DFT results

potassium calcium iodide (Cmcm) was studied in vdW-DF-cx, where its formation energy from the elements equals -1.61 eV/atom.
SrPdGe (P2$_1$3) was studied in PBE, where its formation energy from the elements equals -0.74 eV/atom.
GdAu (Cmcm) was studied in r2SCAN, where its formation energy from the elements equals -0.88 eV/atom.
Within r2SCAN, PmAu$_5$Zn (I$\bar{4}$m2) is found to have a formation energy from the elements of -0.52 eV/atom.
Cs$_2$ZnSn$_4$ (C2) was studied in PBE, where its formation energy from the elements equals -0.20 eV/atom.
Within PBE, lithium pyroarsenate (C2/m) is found to have a formation energy from the elements of -1.77 eV/atom.
U$_4$Rh$_7$Sb$_6$ (Im$\bar{3}$m) was studied in PBE, where its formation energy from the elements equals -0.44 eV/atom.
CsAgPtTe$_2$ (P2/m) was studied in r2SCAN, where its formation energy from the elements equals -0.57 eV/atom.
Within r2SCAN+D4, SbSBr$_3$Cl$_6$ (R$\bar{3}$m) is found to have a formation energy from the elements of -0.52 eV/atom.
Within r2SCAN+rVV10, Sr$_2$HgF$_6$ (P$\bar{6}$2m) is found to have a formation energy from the elements of -3.39 eV/atom.
V3Ni5Pt4 (I4/mmm) was studied in r2SCAN, where its formation energy from the elements equals -0.37 eV/atom.
Within PBE, half-Heusler TaCoSn is found to have a formation energy from the elements of -0.28 eV/atom.
Within PBE, Ba3Ni4Sb6 (C2/m) is found to have a formation energy from the elements of -0.58 eV/atom.
RhGeAs (Pmn2$_1$) was studied in r2SCAN+rVV10, where its formation energy from the elements equals -0.44 eV/atom.
Lu$_2$MgHfO$_6$ (P2$_1$/c) was studied in r2SCANh, where its formation energy from the elements equals -3.65 eV/atom.
Within r2SCAN+rVV10, Cs$_2$TlBiCl$_6$ (P2$_1$/c) is found to have a formation energy from the elements of -1.73 eV/atom.
Within r2SCAN, LaMg$_2$PtIn$_2$ (Cmcm) is found to have a formation energy from the elements of -0.61 eV/atom.
Within r2SCAN+rVV10, NaCl-type calcium telluride is found to have a formation energy from the elements of -1.93 eV/atom. Experiment gives it a formation enthalpy of -65 kcal/mol (NaCl type, 298 K).
Within r2SCANh, SrMg$_2$P$_2$ (P$\bar{3}$m1) is found to have a formation energy from the elements of -1.17 eV/atom.
Within r2SCAN+rVV10, NaCuFe2Se4 (Cm) is found to have a formation energy from the elements of -0.52 eV/atom.
Within r2SCAN+rVV10, ZrNI (P-3m1) is found to have a formation energy from the elements of -1.64 eV/atom.
Within r2SCAN, NaTlO2 (I41/amd) is found to have a formation energy from the elements of -1.20 eV/atom.
Within r2SCAN+U, KCaMoF$_5$ (Pmmm) is found to have a formation energy from the elements of -3.12 eV/atom.
Within r2SCAN, LiBeAlF$_6$ (P1) is found to have a formation energy from the elements of -3.51 eV/atom.
KBS2O8 (P1) was studied in r2SCAN, where its formation energy from the elements equals -1.75 eV/atom.
Within r2SCAN+rVV10, LaNi$_2$SbO$_6$ (P6$_3$/m) is found to have a formation energy from the elements of -2.04 eV/atom.
Within r2SCAN, CsLiCdS$_2$ (I$\bar{4}$m2) is found to have a formation energy from the elements of -1.27 eV/atom.
Within PBE, NaClF2 (R-3m) is found to have a formation energy from the elements of -1.62 eV/atom.
Within r2SCAN, Li$_2$AuF$_5$ (I4/m) is found to have a formation energy from the elements of -2.15 eV/atom.
Within r2SCAN+rVV10, BaGeN$_2$ (I$\bar{4}$2d) is found to have a formation energy from the elements of -0.71 eV/atom.
Within r2SCAN, LiAgFe$_2$Te$_4$ (Pm) is found to have a formation energy from the elements of -0.26 eV/atom.
Within r2SCAN, CsAgBr$_3$ (I4/mmm) is found to have a formation energy from the elements of -1.10 eV/atom.